r²SCAN with HSE06's shift run on melt-quenched amorphous Al₂O₃-Ta₂O₅-HfO₂ (molar ratio 32:28:40) (remark: a learned potential made the glass) finished: calculated Eg (Tauc) = 5.021 eV, refractive index at 633 nm = 1.962
r²SCAN with HSE06's shift run on melt-quenched amorphous ZrO₂-Ta₂O₅-Al₂O₃ (molar ratio 72.6:17.2:10.2) (remark: a learned potential made the glass) finished: calculated Eg (Tauc) = 4.883 eV, refractive index at 633 nm = 2.113
r²SCAN with HSE06's shift run on melt-quenched amorphous Sb₄₉Se₃₀Te₁₆As₅ (remark: a learned potential made the glass; this method failed a lab check: Tauc gap, between like materials) finished: calculated Eg (Tauc) = 0.734 eV
r²SCAN with HSE06's shift run on melt-quenched amorphous B₀.₅₈Mg₀.₄₂O₀.₈₁N₀.₃₂ (remark: a learned potential made the glass) finished: calculated Eg (Tauc) = 5.216 eV, refractive index at 633 nm = 1.684
r²SCAN with HSE06's shift run on amorphous Ge23Se47Te30 (remark: a learned potential made the glass; this method failed a lab check: Tauc gap, between like materials) finished: calculated Eg (Tauc) = 1.212 eV
r²SCAN with HSE06's shift run on amorphous Ta76Ti24 oxide (remark: a learned potential made the glass) finished: calculated Eg (Tauc) = 4.319 eV, refractive index at 633 nm = 2.173
r²SCAN with HSE06's shift run on amorphous Hf93Zr7 oxide (remark: a learned potential made the glass) finished: calculated Eg (Tauc) = 5.385 eV, refractive index at 633 nm = 2.104
r²SCAN with HSE06's shift run on melt-quenched amorphous La₂O₃-HfO₂-Al₂O₃ (molar ratio 45.7:45:9.3) (remark: a learned potential made the glass) finished: calculated Eg (Tauc) = 5.389 eV, refractive index at 633 nm = 2.035
r²SCAN with HSE06's shift run on amorphous Hf40Sc36Zr24 oxide (remark: a learned potential made the glass) finished: calculated Eg (Tauc) = 5.211 eV, refractive index at 633 nm = 2.150
r²SCAN with HSE06's shift run on melt-quenched amorphous In₂O₃-SiO₂-WO₃ (molar ratio 37.9:35.9:26.2) (remark: a learned potential made the glass) finished: calculated Eg (Tauc) = 4.006 eV, refractive index at 633 nm = 1.880
r²SCAN with HSE06's shift run on melt-quenched amorphous La₂O₃-HfO₂-Al₂O₃ (molar ratio 29.3:57.1:13.6) (remark: a learned potential made the glass) finished: calculated Eg (Tauc) = 5.547 eV, refractive index at 633 nm = 2.001
r²SCAN with HSE06's shift run on melt-quenched amorphous Si₀.₉₅Al₀.₀₅O₀.₂₁N₁.₁₈ (remark: a learned potential made the glass) finished: calculated Eg (Tauc) = 4.477 eV, refractive index at 633 nm = 1.963